Computed values

At the RPBE level, osmium on the (0001) face of ruthenium (temperature 100 °C, pressure 10 Pa) (remark: counted from water less hydrogen) shows an energy of O* of -0.01 eV.

According to Quantum ESPRESSO (PBE, charged gate), Cl|Si1Ge3Si1|H at +1% strain with 24.5×10¹² holes per cm² has a Stark-induced change in the band gap of -36 meV.

At the VASP (PBE) level, CN/3C-SiC(111) (Si face, ε = +2.5%) shows a surface grafting energy of 0.351 eV per site, an IE of 10.3 eV and an electron affinity χ of 9.13 eV.

According to DFT (r2SCAN), YTaC2 (space group P4/nmm) has a formation energy of -0.46 eV atom⁻¹.

At the hybrid DFT (HSE06) level, Cs2Cd2O3 (space group P21/m) shows a theoretical bandgap of 2.33 eV.

At the DFT code (PBE) level, the HfN/AlN/GaN stack at −2% strain with a 10-ML-thick barrier and In in monolayer 2 of the channel (remark: planes in order from the GaN) shows a 2DEG density of 38.5 10¹²/cm², a mean barrier height ⟨Φ_B⟩ of 1.49 eV, a minimum nitride-plane buckling Δz_min of 0.60 angstrom, a 2DEG depth z_2DEG of 3.70 angstrom and a subband splitting ΔE of 1.05 eV.

At the DFT code (PBEsol) level, HfO2: monoclinic HfO2 with 1 Ti and 2 H added, and 1 Hf removed, structure 2f249c shows an E − E_initial of -0.16 eV.

At the hybrid DFT (HSE06) level, W2MoSe6 (space group Cmcm) shows a theoretical bandgap of 1.48 eV.

According to optB86b-vdW, GaAlP2 (space group P-4m2) has a theoretical density of 3.20 g/cm^3 and a signed distance to the hull of all other phases (positive above) of 3 meV atom⁻¹.

According to DFT (r2SCAN), ThCuAsP (space group P4/nmm) has a magnetic moment of 0.00 Bohr magnetons per atom.

According to r²SCAN+rVV10, the (100) Sr2ThC6 surface (space group C2/c) (differently terminated) has a γ_surf of 0.86 J/m².

According to DFT (r2SCAN), Li3AgTe2 (space group Ia-3) has a formation energy of -0.92 eV atom⁻¹.